DFT results

[HSE06 hybrid DFT] LiSbBr₄ (P2/m): calculated E_g (direct) = 2.74 eV, calculated energy gap including spin-orbit interaction = 2.32 eV
[HSE06 hybrid DFT] CuLuO₃ (Pnma): calculated E_g (direct) = 1.83 eV, ρ = 8.66 g/cm³, energy above the convex hull of competing phases = 122 meV per atom